Calculated properties

HSE predicts that L12 MnNi3 (space group Pm-3m) (+2% uniaxial strain along [110], other dimensions held) (remark: without LO-TO splitting) has a highest phonon wavenumber at q = 0 (without LO–TO splitting) of 281 cm^-1.